First-principles data

1. polar orthorhombic (Pca21) HfO2 with Gd on 6.25% of the cation sites and compensating vacancies on 1.56% of the O sites, (001) film at -1% biaxial strain, one quasi-random Hf30Gd2O63 cell, uniform polarization reversal through the tetragonal structure: HSE06 on r2SCAN+rVV10 geometries (remark: the tetragonal structure is distorted; 4f levels left out) calculated bandgap energy (at the transition state) 5.29 eV